crystal & space group & system & functional & calculated band-gap energy [eV] \\
\hline
FeCo5 & P-62m & (10-10) surface, 7.4 Å film & PBEsol+DMFT & 0.00 \\